Calculated properties

Within HISS, the Ru(i) defect in monoclinic HfO2 in P2_1/c, #14 (total magnetization (μB): 1 for q = -1, 0 for q = -2) (remark: one charge is never the lowest (negative U); such values missed their lab check) is found to have a vertical photoionization energy (electron release from charge -2) of 1.96 eV.